Calculated properties

Formula & Theory & Valence offset (film less substrate) [eV] & Conduction offset (film less substrate) [eV] \\
\hline
I-4 Cu$_2$ZnSnS$_4$(100)/Cmcm Ta$_3$N$_5$(110) heterostructure & r2SCAN+rVV10 with HSE06 band edges & 1.28 & 0.371 \\
Fm-3m CsH(100)/P-3m1 HfS$_2$(0001) heterostructure & r2SCAN+rVV10 with HSE06 band edges & 1.32 & 2.69 \\
Fm-3m NaCl(110)/R-3m SrUO$_4$(11-20) heterostructure & r2SCAN+rVV10 with HSE06 band edges & 0.267 & 3.59 \\
Aea2 Si$_2$CN$_4$(100)/P6$_3$mc CdSe(11-20) heterostructure & r2SCAN+rVV10 with HSE06 band edges & -1.34 & 2.97 \\